Simulation summary

formula, symmetry, method, density of states within about 0.2 eV of the Fermi level [states/eV per atom]
TaVC2, Pmmn, GAM, 0.476